Calculated properties

crystal & space group & system & method & volume [Å³/atom] \\
\hline
HfSnSe₄ & P3̄m1, No. 164 & (1+1) SL & optB88-vdW & 26.4 \\